First-principles data

| formula | space group | functional | result |
|---|---|---|---|
| Cu10 Mg1 Sc1 | No. 47 | r2SCAN | interband ε2 (3 eV) 9.2; interband ε2 (5 eV) 4.7 |
| La3Cu2Ga9 | Immm | r2SCAN | interband ε2 (0.5 eV) 80; interband ε2 (0.75 eV) 48; interband ε2 (1 eV) 35; interband ε2 (1.25 eV) 32; interband ε2 (1.5 eV) 30; interband ε2 (2 eV) 27 |
| Au2 Ba2 Sn1 | No. 15 | r2SCAN | interband ε2 (3 eV) 6.2; interband ε2 (5 eV) 6.8 |
| Ni1 Ta2 Te6 | No. 12 | r2SCAN+rVV10 | interband ε2 (0.5 eV) 8.9; interband ε2 (0.75 eV) 9.3; interband ε2 (1 eV) 17; interband ε2 (1.25 eV) 12; interband ε2 (1.5 eV) 14; interband ε2 (2 eV) 13 |
| Ca2 Mg3 Si4 | No. 12 | r2SCAN | interband ε2 (0.5 eV) 24; interband ε2 (0.75 eV) 18; interband ε2 (1 eV) 13; interband ε2 (1.25 eV) 11; interband ε2 (1.5 eV) 12; interband ε2 (2 eV) 17 |
| Ga7 Ni2 Sc3 | No. 65 | r2SCAN | interband ε2 (0.5 eV) 46; interband ε2 (0.75 eV) 46; interband ε2 (1 eV) 33; interband ε2 (1.25 eV) 36; interband ε2 (1.5 eV) 29; interband ε2 (2 eV) 16 |
| EuRh2Ge2 | I4/mmm | r2SCAN | interband ε2 (3 eV) 13; interband ε2 (5 eV) 6.2 |
| Ti3MnRu2 | P4/mmm | r2SCAN | interband ε2 (3 eV) 26; interband ε2 (5 eV) 14 |
| Ag1 Cu1 Mg1 Rh1 | No. 216 | r2SCAN | interband ε2 (3 eV) 11; interband ε2 (5 eV) 4.2 |
| Nb1 Pt7 | No. 12 | r2SCAN | interband ε2 (0.5 eV) 127; interband ε2 (0.75 eV) 95; interband ε2 (1 eV) 70; interband ε2 (1.25 eV) 59; interband ε2 (1.5 eV) 51; interband ε2 (2 eV) 37 |
| Al1 Cu1 Ni1 Y1 | No. 160 | r2SCAN | interband ε2 (3 eV) 7.5; interband ε2 (5 eV) 8.7 |
| Sc3Mg | Immm | r2SCAN | interband ε2 (0.5 eV) 64; interband ε2 (0.75 eV) 37; interband ε2 (1 eV) 23; interband ε2 (1.25 eV) 18; interband ε2 (1.5 eV) 24; interband ε2 (2 eV) 17 |